compound; space group; system; method; frequency of the lowest Γ-point optical mode (negative values denote imaginary frequencies) [cm^-1]
Zr2Ta2SiGe; Imma; +2% biaxial strain in the (001) plane; r2SCAN; 62.81